[r²SCAN on HSE06 geometries] monoclinic O2Zr (No. 14), substitutional Mg impurity at the Zr site complexed with a substitutional N impurity at the O site (Mg_Zr–N_O), charge 0, spin 1/2, on the O site with 3 Zr at a mean 2.09 Å, about C1 symmetry, nucleus: Zr with 6 O at 2.05 to 2.31 Å and 1 N at 2.26 Å, 2.26 Å from the atom with the most spin (remark: the isotropic part lacks core polarization; in a test radical the isotropic part was over 25% off the all-electron value): ⁹¹Zr dipolar hyperfine term T (A∥ = a_iso + 2T) = 0.65 MHz